With transition-state theory with Eckart tunneling on r2SCAN-D4//ωB97X-D3(BJ), we obtain for the gas-phase protolysis SiCl(CH3)3 + CH3C(O)OH → SiCl(CH3)2(OC(CH3)(O)) + CH4 (remark: the same calculation in ωB97M-V missed its lab check on rates) a log₁₀[k∞(100 °C)/(cm³ molec⁻¹ s⁻¹)] of -33.5, a log₁₀[k∞(200 °C)/(cm³ molec⁻¹ s⁻¹)] of -29.8, a log₁₀[k∞(300 °C)/(cm³ molec⁻¹ s⁻¹)] of -27.3 and a log₁₀[k∞(400 °C)/(cm³ molec⁻¹ s⁻¹)] of -25.5. Calculations on the gas-phase silylation Ru(C2H5)Cp(CO)2 + SiH2Cl2 → Ru(SiHCl2)Cp(CO)2 + C2H6 with transition-state theory with Eckart tunneling on ωB97M-V//ωB97X-D3(BJ) (remark: not checked against measurements; part of the path wasn't followed, so the barrier may be higher; a lower saddle may exist) yield a log₁₀[k∞(100 °C)/(cm³ molec⁻¹ s⁻¹)] of -38.0, a log₁₀[k∞(200 °C)/(cm³ molec⁻¹ s⁻¹)] of -33.2, a log₁₀[k∞(300 °C)/(cm³ molec⁻¹ s⁻¹)] of -30.1 and a log₁₀[k∞(400 °C)/(cm³ molec⁻¹ s⁻¹)] of -27.9.